Ca2La4PdPt5 in #139 was studied in r2SCAN+SOC (remark: doubtful: it includes the strain energy of another functional's geometry), where its energy of mixing from CaLa2Pd3 and CaLa2Pt3 in the P4/mmm structure equals -4.857 meV/atom.